{"compound": "amorphous SiO2 surface at a coverage of 4.1 Si-CH3 groups per nm²", "system": "C atom (in a molecule with no bond to the surface; bonded to 2 H and 2 C) of intact adsorbed (3-aminopropyl)triethoxysilane, adsorbate coverage of 0.69 per nm²", "method": "HSE06 ΔSCF on r²SCAN+rVV10 geometries", "remark": "not checked against measurements; one small patch, and a learned potential made the glass", "core-level C 1s binding-energy shift (relative to C bonded to 2 H and 2 C in gaseous APTES) [eV]": -0.96}